Simulation summary

| crystal | system | functional | remark | result |
|---|---|---|---|---|
| amorphous SiO2 with 4.1 OH per nm² | band of the symmetric C-H stretch of CH3 bonded to C (mixed with the antisymmetric C-H stretch of CH3 bonded to N; one mode per cell) at the reacting site after the step O-H* + O-Hf(NEtMe)3* → (O)2Hf(NEtMe)2* + HNEtMe (earlier: Hf(NEtMe)4 binds at O-H and loses NEtMe as HNEtMe), 1.5 nm² cell | rev-vdW-DF2 | one small patch, and a learned potential made the glass; the product may have lower forms | mean length of the stretching bonds 1.102 Å |
| (2×1) reconstruction of clean Si(001) | band of the symmetric Ge-Si stretch of SiH2 bonded to two Ge (one mode per cell) at the reacting site after the step SiH2(g) → SiH2* (at neighbouring atoms of two dimers in one row (bare Ge and bare Ge)), 2.4 nm² surface cell | r²SCAN+rVV10 | the product may have lower forms | mean length of the stretching bonds 2.452 Å; Cartesian force constant between the bond's two atoms (along the bond) 5.8 eV/Å² |
| bare (0001) facet of β-phase Si3N4 | band of the antisymmetric C-H stretch of CH3 bonded to C (6 modes per cell) at the reacting site after the step Hf(NEtMe)4 → Hf(NEtMe)3* + NEtMe*, 1.5 nm² surface cell | rev-vdW-DF2 | the product may have lower forms | mean length of the stretching bonds 1.102 Å |